Simulation summary

elementary step cyclo[C(C(CH3)2)CHCHC(CH3)CHCH]* + O* -> cyclo[C(C(CH2)(CH3))CHCHC(CH3)CHCH]* + OH* on the Ru(10-11) surface; harmonic transition-state theory on optB88-vdW//rev-vdW-DF2 (remark: the same calculation in rev-vdW-DF2 missed its lab check on barriers); log10(kf/s⁻¹) at 200 °C, per site at unit coverages: 0.4; log10(kf/s⁻¹) at 300 °C, per site at unit coverages: 2.5; log10(kf/s⁻¹) at 400 °C, per site at unit coverages: 4.0; log₁₀(k_−1/s⁻¹), reverse step, per site with θ = 1 for each reacting adsorbate, T = 300 °C: 2.7